Simulation summary

[PBE+rVV10L] fcc Pd: density of states within about 0.2 eV of the Fermi level = 2.194 states/eV per atom, mean Fermi velocity = 2.842 10⁵ m/s, shear modulus (Hill average) = 47.74 GPa, Young's modulus (Hill average) = 131.6 GPa, elastic constant C11 = 217.0 GPa, elastic constant C12 = 163.0 GPa; vs lab value: shear modulus = 48 GPa (fcc, 293 K), Young's modulus = 124 GPa (298 K), C11 = 227 GPa (cubic, single crystal, 298 K, adiabatic), C12 = 177.1 GPa (single crystal, 293 K, ultrasonic)
[optB88-vdW] TiTaRu2 (P4/mmm), +1% biaxial strain in the (110) plane: density of states within about 0.2 eV of the Fermi level = 0.784 states/eV per atom, mean Fermi velocity = 3.552 10⁵ m/s
[GGA-PBEsol] KNi2Se2 (I4/mmm, No. 139): density of states within about 0.2 eV of the Fermi level = 1.070 states/eV per atom, Drude plasma energy (mean over directions) = 3.327 eV, Drude plasma energy (in the basal plane) = 3.708 eV, Drude plasma energy (along c) = 2.390 eV, resistivity times mean free path, ρλ (mean over directions) = 13.07 10⁻¹⁶ Ω m², resistivity times mean free path, ρλ (in the basal plane) = 10.22 10⁻¹⁶ Ω m²
[GGA-PBE] PdNi3Ge2Si2 (Pm, No. 6), at 5 GPa: density of states within about 0.2 eV of the Fermi level = 0.269 states/eV per atom